formula	case	functional	remark	NQCC C_Q for ¹⁷O [MHz]	quadrupolar asymmetry
amorphous InGaZnO4 (cooled at 3 K/ps)	O atom (bonded to 2 In and 1 Ga at 1.84 to 2.13 Å), defect-free, quenched sample 7	r2SCAN	such values missed their lab check; a learned potential made the glass	5.13	0.81